First-principles data

Crystal	Space group	System	Theory	Remark	Result
CrNiF6	R-3	-	r²SCAN0	-	average volume per atom 12 Å^3/atom
TlFe7N2	No. 123	-	PET-OMat-S (machine-learned potential)	-	VRH shear modulus G 50.44 GPa; modulus of elasticity (Hill average) 135.5 GPa; single-crystal elastic constant C11 228.8 GPa; single-crystal elastic constant C12 99.99 GPa; single-crystal elastic constant C13 96.26 GPa; single-crystal elastic constant C33 253.1 GPa
WZn2MnO6	No. 1	parallel magnetic moments	GGA-PBEsol	-	highest spin magnetic moment among all atomic sites 4.256 μB
2H-VTe2	-	-	r²SCAN	doubtful: it includes the strain energy of another functional's geometry	energy difference ΔE with respect to the octahedral 1T phase 24.50 meV atom⁻¹
Zn4S2SeTe	No. 156	-	HSE06@PBE	-	computed VBM–CBM gap 1.1 eV
ZrPbO3	No. 38	+3% shear deformation between [100] and [010]	RS-DDH+SOC	-	computed lowest direct bandgap 3.969 eV
Ti4C3O	No. 65	-	HSE	doubtful: it includes the strain energy of another functional's geometry	heat of formation -1.5 eV/atom
BaSr2Cu4	Immm	-	LDA	-	electronic DOS in a window of about ±0.2 eV centered on the Fermi energy 0.522 states/eV per atom